ScInHfS5 in C2/c by r²SCAN+rVV10 => formation enthalpy -1.57 eV/atom
Ti3Cu3Sb4 in No. 123 by r²SCAN+rVV10 => formation enthalpy -0.06 eV/atom
NaLiTi3(CN2)3N2 in No. 8 by r2SCAN => formation enthalpy -0.72 eV/atom
MgInZrN3 in No. 4 by r2SCAN => formation enthalpy -1.01 eV/atom
Ni2Sb2Te5 in No. 12 by r²SCAN+rVV10 => formation enthalpy -0.13 eV/atom
Fe6In7GaO21 in No. 11 by r²SCAN+U => formation enthalpy -1.85 eV/atom
AgAuF2 in No. 12 by r²SCAN+rVV10 => formation enthalpy -0.91 eV/atom
FeCoAs2 in No. 8 by r2SCAN => formation enthalpy 0.12 eV/atom
YPSe3 in P-1 by r²SCAN+rVV10 => formation enthalpy -1.09 eV/atom
Sr2LaSi in No. 15 by r2SCAN => formation enthalpy -0.38 eV/atom
CoGeMoSe6 in No. 14 by r²SCAN+rVV10 => formation enthalpy -0.41 eV/atom
RhHfO4 in No. 11 by r2SCAN => formation enthalpy -2.19 eV/atom
CrF2 in No. 14 by r²SCAN+U => formation enthalpy -2.69 eV/atom [expt.: formation enthalpy -778 kJ/mol (298 K)]
MgRu5 in No. 57, without spin polarization by r2SCAN => formation enthalpy 0.09 eV/atom
Mg3Au2Al5 in No. 2 by r2SCAN => formation enthalpy -0.30 eV/atom
Ni4Si3 in No. 139 by r2SCAN => formation enthalpy -0.35 eV/atom